First-principles data

* asymmetric 61.9° grain boundary (1 -5 5)/(-7 -1 1) (Σ17) in fluorite AuAl2: PBEsol + Landauer transport (remark: the same calculation in r2SCAN missed its lab check on pure metals' clean boundaries) specific resistance (resistance × area) 1.23 fΩ m², mean electron reflection probability for incidence from the (1 -5 5) grain 47.1 %, mean electron reflection probability for incidence from the (-7 -1 1) grain 48.2 %, Landauer conductance per unit cross-sectional area 0.3874 ×10¹⁵ S/m²
* Σ77 (645)[11-2] symmetric tilt grain boundary in fcc Ir: r2SCAN + Landauer transport (remark: this method missed its lab check) specific resistance (resistance × area) 0.490 fΩ m², mean electron reflectivity 48.5 %, Landauer conductance per unit cross-sectional area 0.9904 ×10¹⁵ S/m²
* bcc W(110) / one sheet of graphene / bcc W(110) junction, from the bottom layer upward, supercells of 8:11:8 surface cells, maximum applied strain 2%, layer-to-layer rotations of 11° then 11° in the close-packed rows, zigzag rows for the sheet: LAK + Landauer transport (remark: the same calculation in r2SCAN missed its lab check on sharp joins of pure metals; an idealized interface; a layer is distorted or partly rebuilt) specific resistance (resistance × area) 3.38 fΩ m², mean electron reflectivity 70.5 %, Landauer conductance per unit cross-sectional area 0.2087 ×10¹⁵ S/m²
* the asymmetric 82° grain boundary (-5 5 -6)/(2 1 -1) in θ-CuAl2: PBEsol + Landauer transport (remark: the same calculation in r2SCAN missed its lab check on pure metals' clean boundaries) specific resistance (resistance × area) 0.606 fΩ m², mean electron reflection probability for incidence from the (-5 5 -6) grain 38.9 %, mean electron reflection probability for incidence from the (2 1 -1) grain 36.7 %, Landauer conductance per unit cross-sectional area 0.6238 ×10¹⁵ S/m²
* Σ83 (735)[11-2] symmetric tilt grain boundary in bcc W: PBEsol with spin–orbit coupling + Landauer transport (remark: the same calculation in r2SCAN missed its lab check) specific resistance (resistance × area) 1.44 fΩ m², mean electron reflectivity 52.9 %, Landauer conductance per unit cross-sectional area 0.3669 ×10¹⁵ S/m²
* C11b MoSi2 (433) twin boundary: r2SCAN + Landauer transport (remark: this method missed its lab check on pure metals' clean boundaries; sensitive to the cell, as the crystal has few channels) specific resistance (resistance × area) 15.8 fΩ m², mean electron reflectivity 65.5 %, Landauer conductance per unit cross-sectional area 0.04145 ×10¹⁵ S/m²
* fcc copper(111) electrodes sandwiching roughly 5 Å of melt-quenched TiN, lowest-energy sample out of 3 small ones, listed bottom-up, close-packed directions aligned, the two leads aligned: PBEsol + Landauer transport (remark: the same calculation in r2SCAN missed its lab check on sharp joins of pure metals; a learned potential made the glass; the film has reacted with the leads) specific resistance (resistance × area) 2.23 fΩ m², mean electron reflectivity 71.3 %, Landauer conductance per unit cross-sectional area 0.3200 ×10¹⁵ S/m²
* the bcc W(110) / C2/m CuAl(010) junction, listed from the bottom up, matched at 19:2 surface cells, strained by up to 0.4%, each crystal's close-packed rows turned from the last one's by 2°: PBEsol + Landauer transport (remark: the same calculation in r2SCAN missed its lab check on sharp joins of pure metals; an idealized interface) specific resistance (resistance × area) 2.65 fΩ m², mean electron reflection probability for incidence from the lower W 72.1 %, mean R for electrons entering the interface from the upper CuAl 60.8 %, Landauer conductance per unit cross-sectional area 0.2505 ×10¹⁵ S/m²
* nickel on the aluminum sublattice at the asymmetric Σ75 boundary between (3 -4 0) and (2 -11 10) grains of CsCl-type NiAl misoriented by 52.2°, lowest-energy configuration found, 6.5 antisites/nm²: r2SCAN + Landauer transport (remark: this method missed its lab check on pure metals' clean boundaries; a lower structure may exist; may depend on the cell's size; may not be converged) specific resistance (resistance × area) 0.878 fΩ m², mean electron reflection probability for incidence from the (3 -4 0) grain 47.3 %, mean electron reflection probability for incidence from the (2 -11 10) grain 47.7 %, Landauer conductance per unit cross-sectional area 0.5410 ×10¹⁵ S/m²
* fcc Rh(111) / Si-terminated fluorite CoSi2(111) junction, stacking from bottom to top, 13:7 coincidence cell, strain ≤ 1.3%, close-packed rows rotated by 5° from one crystal to the next: PBEsol + Landauer transport (remark: the same calculation in r2SCAN missed its lab check on sharp joins of pure metals; an idealized interface) specific resistance (resistance × area) 1.78 fΩ m², mean electron reflection probability for incidence from the lower Rh 82.3 %, mean R for electrons entering the interface from the upper CoSi2 54.2 %, Landauer conductance per unit cross-sectional area 0.3833 ×10¹⁵ S/m²
* asymmetric 52.2° grain boundary (5 -11 3)/(-5 -9 7) (Σ31) in fluorite CoSi2: r2SCAN + Landauer transport (remark: this method missed its lab check on pure metals' clean boundaries; may depend on the cell's size) specific resistance (resistance × area) 2.23 fΩ m², mean electron reflection probability for incidence from the (5 -11 3) grain 64.1 %, mean electron reflection probability for incidence from the (-5 -9 7) grain 64.8 %, Landauer conductance per unit cross-sectional area 0.2889 ×10¹⁵ S/m²
* Al substituting for Ru at the asymmetric 52.2° grain boundary (3 -4 0)/(2 -11 10) (Σ75) in CsCl-type RuAl, lowest arrangement found, 3.0 antisite atoms per nm²: LAK + Landauer transport (remark: the same calculation in r2SCAN missed its lab check on pure metals' clean boundaries) specific resistance (resistance × area) 2.18 fΩ m², mean electron reflection probability for incidence from the (3 -4 0) grain 74.7 %, mean electron reflection probability for incidence from the (2 -11 10) grain 74.8 %, Landauer conductance per unit cross-sectional area 0.3427 ×10¹⁵ S/m²